{"compound": "NbRu3O8", "space_group": "Cmmm", "method": "SevenNet-l3i5 (machine-learned potential)", "lowest zone-center optical phonon frequency (negative if imaginary) [cm^-1]": 114.8}
{"compound": "LiGaGe-type ZnLiSb", "method": "DFT-PBEsol", "lowest zone-center optical phonon frequency (negative if imaginary) [cm^-1]": 62.62}